DFT results

1. SnGeH, atomically thin sheet, with F for the outermost H: GGA-PBE mean nearest-neighbor separation 2.134 Å, thickness between the outermost atoms 9.525 Å, distance from a substituted site to the nearest host atom in the film 1.762 Å
2. TiZr, slab model of the (100) surface, about 8 Å thick ({11-20} on the underlying hexagonal axes), with V for the outermost Ti: GGA-PBEsol mean nearest-neighbor separation 2.782 Å, thickness between the outermost atoms 6.109 Å, distance from a substituted site to the nearest host atom in the film 2.536 Å
3. WSeTe (P-3m1, No. 164), atomically thin sheet, 2 layers: rev-vdW-DF2 mean nearest-neighbor separation 2.617 Å, thickness between the outermost atoms 10.34 Å, average layer spacing d_avg 6.829 Å
4. SiGeN2O(100) slab (P21, No. 4), 14.5 Å film: GGA-PBE mean nearest-neighbor separation 1.705 Å, distance between the top and bottom atomic planes of the slab 13.04 Å, shortest interatomic contact 1.623 Å